DFT results

Crystal; Space group; Theory; Result
CuSiF6; #2; r²SCAN+U; V/N 11 Å^3/atom
Ti2NbV; Imm2; r2SCAN; formation energy per atom 0.0 eV per atom
Sn2Mn3Li4O9; #185; r²SCAN+U, by a search for non-collinear orders; net magnetisation with non-collinear spins allowed 0.00 μB per formula unit
AgC2Sb; #9; r²SCAN+rVV10; formation energy per atom 0.1 eV per atom